DFT results

## Lu₃SiSe₂ in #164, spin-orbit: if heavy
the bands' velocities (r2SCAN, with PBEsol's spin-orbit correction) results
unscreened plasma frequency (r2SCAN, spin-orbit corrected where applicable): 4.38 eV

## Cr₃Re₂C₄ in #160, spin-orbit: if heavy
the bands' velocities (r2SCAN, with PBEsol's spin-orbit correction) results
unscreened plasma frequency (r2SCAN, spin-orbit corrected where applicable): 3.80 eV